| crystal | space group | system | method | remark | result |
|---|---|---|---|---|---|
| orthorhombic Cd3 Se2 Te2 Zn1 | Cmm2 | +1.5% [010] uniaxial strain, lateral dimensions fixed | PET-OMAD-S (machine-learned potential) | - | E_strain 1.538 meV/atom; uniaxial stress (tension positive) 1.100 GPa |
| triclinic Cu2 S3 Se1 Sn1 Zn1 | P1 | under uniaxial strain of +3.6% in the [010] direction | PET-MAD-S 1.6 (machine-learned potential) | - | E_strain 3.766 meV/atom; uniaxial stress (tension positive) 1.711 GPa |
| cubic strontium titanium oxide | Pm-3m | +2.4% biaxial strain parallel to (110), zero out-of-plane strain | PBEsol | - | E_strain 17.03 meV/atom; ⟨σ∥⟩ (tension positive) 9.473 GPa |
| orthorhombic Al3 Pt5 | Pbam | -1.2% isotropic strain within the (001) plane | PET-OMat-S (machine-learned potential) | - | E_strain 3.118 meV/atom; ⟨σ∥⟩ (tension positive) -2.883 GPa |
| cubic Al3 In1 P4 | P-43m | +0.5% isotropic strain within the (001) plane | SevenNet-l3i5 (machine-learned potential) | - | E_strain 0.368 meV/atom; ⟨σ∥⟩ (tension positive) 0.525 GPa |
| orthorhombic Bi2 O6 Zn1 | Pmn21 | under uniaxial strain of +1.2% in the [010] direction | PBE | - | E_strain 0.322 meV/atom; uniaxial stress (tension positive) 0.889 GPa |
| tetragonal Gd2 Ge2 Mg1 | P4/mbm | +0.5% isotropic strain within the (100) plane | SevenNet-0 (machine-learned potential) | - | E_strain 0.332 meV/atom; ⟨σ∥⟩ (tension positive) 0.458 GPa |
| orthorhombic Mg1 O4 Si1 Zn1 | Imma | under uniaxial strain of -1.2% in the [001] direction | rigid-ion Morse (force field) | - | E_strain 1.006 meV/atom; uniaxial stress (tension positive) -2.850 GPa |
| rhombohedral Al4 As2 P1 Sb1 | R3m | under uniaxial strain of +0.5% in the [0001] direction | MACE-MPA-0 (machine-learned potential) | - | E_strain 0.204 meV/atom; uniaxial stress (tension positive) 0.544 GPa |
| half-Heusler yttrium platinum bismuthide | - | under uniaxial strain of -1% in the [111] direction | PBE | - | E_strain 0.774 meV/atom; uniaxial stress (tension positive) -1.028 GPa |
| Hf3WC4 | R-3m | -1.2% biaxial strain in the (11-20) plane | SevenNet-0 (machine-learned potential) | - | E_strain 4.676 meV/atom; ⟨σ∥⟩ (tension positive) -5.322 GPa |
| monoclinic Hf3 N5 Zr2 | C2/m | under uniaxial strain of -0.8% in the [001] direction | PBEsol | doubtful: it includes the strain energy of another functional's geometry | E_strain -0.994 meV/atom |
| orthorhombic tantalum(V) oxide | Cmmm | +2.25% isotropic strain within the (001) plane | PET-MAD-S 1.6 (machine-learned potential) | - | E_strain 22.18 meV/atom; ⟨σ∥⟩ (tension positive) 10.95 GPa |
| Al3NPAs | P3m1 | +0.75% uniaxial strain along [0001] | PBE | - | E_strain 0.506 meV/atom; uniaxial stress (tension positive) 1.310 GPa |
| cubic BST50 | Fm-3m | +3% isotropic strain within the (001) plane | LDA | doubtful | E_strain 23.86 meV/atom |
| In2Al5As5Sb2 | R3m | -2% biaxial strain in the (0001) plane | PET-OMat-S (machine-learned potential) | - | E_strain 8.162 meV/atom; ⟨σ∥⟩ (tension positive) -2.496 GPa |
| trigonal Mg2 O3 Zn1 | P-3m1 | under uniaxial strain of +1% in the [0001] direction | PET-OMAD-S (machine-learned potential) | - | E_strain 0.886 meV/atom; uniaxial stress (tension positive) 3.027 GPa |
| tetragonal Ge1 Si1 W1 | I4mm | -3.6% [110] uniaxial strain, lateral dimensions fixed | PET-OMat-S (machine-learned potential) | - | E_strain 26.59 meV/atom; uniaxial stress (tension positive) -17.19 GPa |
| rhombohedral Cd2 Ge1 O6 Si1 | R3 | +2.4% [0001] uniaxial strain, lateral dimensions fixed | PBEsol | - | E_strain 4.609 meV/atom; uniaxial stress (tension positive) 5.536 GPa |
| monoclinic Ge1 Ru5 Si2 | P2/m | -2% isotropic strain within the (100) plane | PBE | - | E_strain 12.18 meV/atom; ⟨σ∥⟩ (tension positive) -7.248 GPa |
| beta-silver(I) selenide | - | -0.75% isotropic strain within the (001) plane | LDA | doubtful: it relaxed to a cell whose proportions differ from the given one's by over 8% | E_strain 0.606 meV/atom; ⟨σ∥⟩ (tension positive) -0.682 GPa |
| PtS | P42/mmc | +3% biaxial strain in the (100) plane, other dimensions held | PBEsol | - | E_strain 38.04 meV/atom; ⟨σ∥⟩ (tension positive) 10.36 GPa |
| trigonal Cu1 Te2 Y1 | P3m1 | -1.2% isotropic strain within the (10-10) plane | PBEsol | - | E_strain 2.514 meV/atom; ⟨σ∥⟩ (tension positive) -1.211 GPa |
| monoclinic Ge5 Si3 | Cm | -3% [010] uniaxial strain, lateral dimensions fixed | GFN1-xTB (tight binding) | - | E_strain 9.304 meV/atom; uniaxial stress (tension positive) -4.288 GPa |